Simulation summary

* Cu8ZnAl2 (P-1): r²SCAN principal component of the electric field gradient at the zinc site 0.87 ×10²¹ V/m², Zn quadrupolar asymmetry parameter ηQ 0.28, modulus of the zinc nuclear quadrupole coupling e²Qq/h 2.57 MHz, highest-frequency Zn NQR line 0.760 MHz, principal component of the electric field gradient at the aluminum site 0.21 ×10²¹ V/m², Al quadrupolar asymmetry parameter ηQ 0.79
* Sc2ZrRh5Ge2 (P4/mbm, no. 127): r²SCAN shortest Rh–Ge bond length 2.45 Å, shortest Sc–Ge bond length 2.71 Å, shortest Zr–Rh bond length 2.76 Å